Si DB (back-bond neighbors: 1 Ge, 1 O, 1 Si) near the SiO$_2$/strained Si$_{0.5}$Ge$_{0.5}$(001) interface (in-plane lattice constant of Si), 0.7 Å into the Si0.5Ge0.5 from interface 2 | HSE06 (remark: one site in one model; this method failed its lab check on Si and SiC) | position of the vertical +1 → 0 level above the top of the valence band of Si$_{0.5}$Ge$_{0.5}$: 0.45 eV | energy gained by relaxing the defect in charge state 0 from the geometry of charge state +1: 0.33 eV | position of the vertical 0 → +1 level above the top of the valence band of Si$_{0.5}$Ge$_{0.5}$: -0.37 eV | energy gained by relaxing the defect in charge state +1 from the geometry of charge state 0: 0.48 eV | configuration-coordinate difference ΔQ between the +1 and 0 charge states: 3.2 amu^½ Å
Ru (0001), bare, reaction RuO4 → RuO4* (between the inhibitors) at a full inhibitor layer of hexafluoroacetylacetone (enol) (bound by Hhfac → C5HO2F6* + ½ H2; 2.5 per nm²), 1.57 nm² cell, gas at 10 Pa | transition-state theory on rev-vdW-DF2//r2SCAN+rVV10 (remark: not checked against measurements; from a constrained structure, not a true saddle; the top may be a constrained point on the way into the layer; with estimated vibrations) | log10 of the rate constant from the adsorbed state in s⁻¹ at 250 °C: 5.9
4-atom Mn cluster on the bare GaN(10-10) surface, lowest form found, unreacted with the surface | HSE06+D3(BJ)//r2SCAN+rVV10 (remark: the same calculation in r2SCAN+rVV10 missed its lab check; a much lower form may have been missed; the flat form isn't level) | energy per atom to break the cluster up completely into isolated adatoms on the surface: 0.18 eV | average energy per atom needed to remove all atoms of the cluster from the surface to vacuum as free atoms: 2.42 eV | energy to split into supported clusters of 2 and 2 atoms: 0.76 eV
solution-phase equilibrium [In(C$_4$H$_4$O$_6$)(H$_2$O)$_4$]⁺ ⇄ [In(C$_4$H$_4$O$_6$)(OH)(H$_2$O)$_2$] + H⁺ + H$_2$O (solvent: water), ligand, in any protonation state: L-tartrate | r2SCAN-D4/SMD//B3LYP-D4 with 12 explicit outer waters (remark: the same calculation in ωB97M-V/SMD missed its lab check; the method's mean absolute error on like measurements is 2.6 log units) | ionisation constant pKa at 25 °C: 0.7